Calculated properties

* cubic CsTaF6 in Pa-3: r2SCAN crystallographic density Dx 4.63 g/cm^3, decomposition energy ΔEd (compound minus competing phases) 27 meV/atom, cohesive energy Ec 5.25 eV per atom